Computed values

At the PET-MAD-S 1.6 (machine-learned potential) level, Bi2ScAgLi2 (Cm, no. 8) shows an energy of mixing from Li3ScBi2 and Ag3ScBi2 in the P-3m1 structure of -15.63 meV/atom.